crystal	space group	case	theory	remark	result
MgRuCoSi	F-43m	neutral Ru-on-Co antisite, 32-atom cell, from the pure elements	GGA-PBEsol	-	defect formation enthalpy ΔHf 0.20 eV
SnHg3Se4	Pmn21	(110) surface, 11.4 Å film	r2SCAN+D3(BJ)+SOC	doubtful: it includes the strain energy of another functional's geometry	γ_surf 0.16 J/m^2
LaGa6Al	P4/mmm	neutral H interstitial, 32-atom cell, from the pure elements	HSE	doubtful: it includes the strain energy of another functional's geometry	defect formation enthalpy ΔHf 0.95 eV
Ca4BaTe3Se2	Cm	-	r²SCAN	-	theoretical E_gap 1.97 eV
CdFr2Te2	Ibam	Cu_{Cd} center, substitution level 1/6	GGA-PBEsol	-	ΔE_sub 1.58 eV
Co2YBGe	-	thin film exposing the (100) face, thickness t ≈ 7 Å (ordered-cell indices), Ni substitution at the outermost Co sites	GGA-PBEsol	-	work function Φ 3.72 eV
Au3TaSe3S	R3m	-	WC	doubtful: it includes the strain energy of another functional's geometry	ΔE_mix vs. P-43m Au3TaSe4 and P-43m Au3TaS4 -3.438 meV atom⁻¹
Al3Ni2IrY3	P31m	V_{Al}^0 center, supercell of 27 atoms	HSEsol	-	D(E) averaged from about 0.4 eV below to about 0.4 eV above EF 0.582 states/eV per atom